Simulation summary

According to DFT (r2SCAN), Mg<sub>2</sub>Gd in Fd-3m, No. 227 has a quadrupole coupling size (Mg) of 2.68 MHz and a highest NQR line (Mg) of 0.739 MHz.
According to DFT (r2SCAN), Sc<sub>4</sub>AsS<sub>2</sub> in Cmcm, No. 63 has a quadrupole coupling size (S) of 2.11 MHz and a highest NQR line (S) of 1.08 MHz.
According to r²SCAN+rVV10, Bi<sub>4</sub>ZrScY<sub>2</sub> in P2/m, No. 10 has a quadrupole coupling size (Zr) of 4.41 MHz and a highest NQR line (Zr) of 1.27 MHz.
At the DFT (r2SCAN) level, Re<sub>2</sub>Gd<sub>2</sub>C<sub>3</sub> in C2/m, No. 12 shows a quadrupole coupling size (Re) of 1795 MHz and a highest NQR line (Re) of 532 MHz.
According to DFT (r2SCAN), CuPt<sub>4</sub>Pd<sub>2</sub> in C2/m, No. 12 has a quadrupole coupling size (Cu) of 4.10 MHz and a highest NQR line (Cu) of 2.09 MHz.
At the DFT (r2SCAN) level, ordered Au<sub>3</sub>In<sub>0.5</sub>Al<sub>0.5</sub> in C2/m, No. 12 shows a quadrupole coupling size (Al) of 12.5 MHz and a highest NQR line (Al) of 3.62 MHz.
According to DFT (r2SCAN), TaTiInO<sub>6</sub> in P-31c, No. 163 has a quadrupole coupling size (Ti) of 7.68 MHz, a highest NQR line (Ti) of 1.65 MHz, a field gradient Vzz (Ta) of 14.4 ×10²¹ V/m², a field gradient's asymmetry (Ta) of 0.00, a quadrupole coupling size (Ta) of 1100 MHz and a highest NQR line (Ta) of 236 MHz.
At the DFT (r2SCAN) level, ThTiSi3 in P63/mmc shows a quadrupole coupling size (Ti) of 16.3 MHz, a highest NQR line (Ti) of 3.49 MHz, a field gradient Vzz (Si) of 1.06 ×10²¹ V/m² and a field gradient's asymmetry (Si) of 0.03.
According to r²SCAN+U+rVV10, CrHgCl<sub>3</sub> in R-3, No. 148 has a quadrupole coupling size (Cl) of 25.5 MHz and a highest NQR line (Cl) of 12.9 MHz.
At the DFT (r2SCAN) level, La2Ag4ZnAl3 in P-4m2 shows a quadrupole coupling size (Zn) of 3.85 MHz and a highest NQR line (Zn) of 1.15 MHz.
According to DFT (r2SCAN), Al<sub>2</sub>Ir<sub>2</sub>NiTi<sub>2</sub>Mg in P-4m2, No. 115 has a quadrupole coupling size (Ti) of 8.06 MHz, a highest NQR line (Ti) of 1.64 MHz, a field gradient Vzz (Ni) of -1.13 ×10²¹ V/m², a field gradient's asymmetry (Ni) of 0.05, a quadrupole coupling size (Ni) of 4.43 MHz and a highest NQR line (Ni) of 2.22 MHz.
According to DFT (r2SCAN), Sn<sub>2</sub>GaSr in C2/c, No. 15 has a quadrupole coupling size (Ga) of 21.4 MHz, a highest NQR line (Ga) of 11.3 MHz, a field gradient Vzz (Sn) of 8.24 ×10²¹ V/m² and a field gradient's asymmetry (Sn) of 0.85.
At the DFT (r2SCAN) level, Zn<sub>9</sub>Co<sub>2</sub>Sr in I4<sub>1</sub>/amd, No. 141 shows a quadrupole coupling size (Co) of 64.4 MHz and a highest NQR line (Co) of 13.0 MHz.
At the r²SCAN+rVV10 level, C<sub>10</sub>H<sub>8</sub>I<sub>2</sub>N<sub>2</sub>O<sub>2</sub>Pb in C2/c, No. 15 shows a quadrupole coupling size (I) of 265 MHz and a highest NQR line (I) of 73.1 MHz.
According to r²SCAN+rVV10, strontium disulfide in C2/c, No. 15 has a quadrupole coupling size (S) of 45.1 MHz and a highest NQR line (S) of 22.6 MHz.
At the DFT (r2SCAN) level, V<sub>2</sub>NbSi in Cmcm, No. 63 shows a quadrupole coupling size (V) of 3.13 MHz, a highest NQR line (V) of 0.652 MHz, a field gradient Vzz (Si) of -1.26 ×10²¹ V/m² and a field gradient's asymmetry (Si) of 0.81.
According to DFT (r2SCAN), CuRuLa<sub>4</sub> in C2/c, No. 15 has a quadrupole coupling size (Cu) of 8.89 MHz and a highest NQR line (Cu) of 4.87 MHz.
According to DFT (r2SCAN), Ga<sub>2</sub>Zn<sub>2</sub>MgLa in P-3m1, No. 164 has a quadrupole coupling size (Mg) of 1.69 MHz, a highest NQR line (Mg) of 0.506 MHz, a field gradient Vzz (Zn) of 4.84 ×10²¹ V/m², a field gradient's asymmetry (Zn) of 0.00, a quadrupole coupling size (Zn) of 14.3 MHz and a highest NQR line (Zn) of 4.28 MHz.
At the DFT (r2SCAN) level, GdPd2Ge in Pnma shows a quadrupole coupling size (Pd) of 95.9 MHz, a highest NQR line (Pd) of 27.1 MHz, a field gradient Vzz (Ge) of 4.93 ×10²¹ V/m², a field gradient's asymmetry (Ge) of 0.84, a quadrupole coupling size (Ge) of 23.3 MHz and a highest NQR line (Ge) of 3.66 MHz.
According to r²SCAN+U, MoScSr<sub>2</sub>O<sub>6</sub> in P-1, No. 2 has a quadrupole coupling size (Sc) of 9.34 MHz, a highest NQR line (Sc) of 1.96 MHz, a field gradient Vzz (Mo) of 6.91 ×10²¹ V/m², a field gradient's asymmetry (Mo) of 0.19, a quadrupole coupling size (Mo) of 3.68 MHz and a highest NQR line (Mo) of 1.09 MHz.
According to DFT (r2SCAN), KAsTeO<sub>6</sub> in P312, No. 149 has a quadrupole coupling size (O) of 7.28 MHz and a highest NQR line (O) of 1.94 MHz.
According to DFT (r2SCAN), Pa<sub>2</sub>GeSbH<sub>2</sub> in P-3m1, No. 164 has a quadrupole coupling size (Sb) of 0.757 MHz, a highest NQR line (Sb) of 0.227 MHz, a field gradient Vzz (H) of -0.54 ×10²¹ V/m², a field gradient's asymmetry (H) of 0.00, a quadrupole coupling size (H) of 0.037 MHz and a highest NQR line (H) of 0.028 MHz.
According to DFT (r2SCAN), ZnCa<sub>3</sub>ON<sub>2</sub> in P4/mmm, No. 123 has a quadrupole coupling size (O) of 1.34 MHz, a highest NQR line (O) of 0.402 MHz, a field gradient Vzz (N) of 4.04 ×10²¹ V/m², a field gradient's asymmetry (N) of 0.00, a quadrupole coupling size (N) of 2.00 MHz and a highest NQR line (N) of 1.50 MHz.
At the r²SCAN+U+rVV10 level, MnOHBr in C2/m, No. 12 shows a quadrupole coupling size (O) of 6.77 MHz, a highest NQR line (O) of 2.02 MHz, a field gradient Vzz (H) of 4.21 ×10²¹ V/m², a field gradient's asymmetry (H) of 0.01, a quadrupole coupling size (H) of 0.291 MHz and a highest NQR line (H) of 0.219 MHz.